According to r²SCAN ΔSCF on r²SCAN+rVV10 geometries, a C atom (in C12H33N4Zr; bonded to 2 H, N and C; C-N 1.48 Å, C-C 1.51 Å) of reacted Zr(NEtMe)4 (turned into C12H33N4Zr (with H from the slab, on O)) on alpha-quartz SiO₂(0001) bearing 9.7 geminal silanol groups per square nanometer (θ = 0.70 nm⁻²) (remark: its lab check passed, but had no case like this; other products may be lower) has a binding energy Eb of the carbon 1s level with respect to the vacuum level of the surface without adsorbates (calibrated to one measured line) of 291.54 eV.
According to PBEsol ΔSCF on r²SCAN+rVV10 geometries, a C atom (bonded to O and 2 C) of intact adsorbed hexafluoroacetylacetone (enol) on (2×2)-O/Ru(0001) (0.25 ML, hcp hollow) (θ = 0.99 nm⁻²) (remark: its lab check passed, but had no case like this) has an EB(C 1s) (EF = 0, calibrated to one experimental line) of 285.78 eV.
According to HSE06 ΔSCF on r²SCAN+rVV10 geometries, a C atom (in CO; bonded to O, and to N and Si of the surface) of reacted CO (turned into CH2NO (with NH2 from the slab, on Si)) on Si(100)-(2×1) slab with one NH₂ at the same end of every dimer in a row and one H at the opposite end (θ = 0.85 nm⁻²) (remark: other products may be lower; less sure, as electrons probably drifted into a level that the hole pulls down) has a binding energy Eb of the carbon 1s level with respect to the vacuum level of the surface without adsorbates (calibrated to one measured line) of 291.23 eV.
At the PBEsol ΔSCF on r²SCAN+rVV10 geometries level, a C atom (in C2H6Ga; bonded to 3 H and Ga; one of 2 alike) of reacted GaMe3 (split into C2H6Ga (on F) and CH3 (on Al)) on amorphous Al2O3 with 7.2 F per nm² (coverage 0.90 per nm²) (remark: its lab check passed, but had no case like this; one small patch, and a learned potential made the glass; the surface is metastable, as it has a lower form; other products may be lower) shows a binding energy Eb of the carbon 1s level with respect to the vacuum level of the surface without adsorbates (calibrated to one measured line) of 290.94 eV.
At the RPBE ΔSCF on r²SCAN+rVV10 geometries level, a C atom (in C3H5O; bonded to 2 H and 2 C) of reacted EtCOOH (split into C3H5O (on Co and Si) and OH (on Si)) on clean Si-Co-Si trilayer-terminated CoSi₂(111) (θ = 0.91 nm⁻²) (remark: its lab check passed, but had no case like this; other products may be lower) shows an EB(C 1s) (EF = 0, calibrated to one experimental line) of 284.41 eV.
At the r²SCAN ΔSCF on r²SCAN+rVV10 geometries level, a C atom (bonded to 3 H and N; one of 6 alike) of intact adsorbed ZrCp(NMe2)3 on bare, unpassivated (100) MgO (θ = 0.71 nm⁻²) (remark: its lab check passed, but had no case like this; a bond of the surface opens) shows a binding energy Eb of the carbon 1s level with respect to the vacuum level of the surface without adsorbates (calibrated to one measured line) of 290.01 eV.
At the r²SCAN ΔSCF on r²SCAN+rVV10 geometries level, a C atom (bonded to H, 2 C and Ru, and to Ti of the surface) of intact adsorbed (benzene)(1,3-cyclohexadiene)ruthenium on bare, unpassivated (100) TiN (θ = 0.86 nm⁻²) (remark: its lab check passed, but had no case like this; partly dissociated, with a bond stretched by over 18%) shows an EB(C 1s) (EF = 0, calibrated to one experimental line) of 285.01 eV.
At the r²SCAN ΔSCF on r²SCAN+rVV10 geometries level, a C atom (bonded to H, C and S, and to Al of the surface; one of 2 alike) of intact adsorbed thiophene on bare, unpassivated (110) NiAl (θ = 1.08 nm⁻²) (remark: its lab check passed, but had no case like this) shows an EB(C 1s) (EF = 0, calibrated to one experimental line) of 283.86 eV.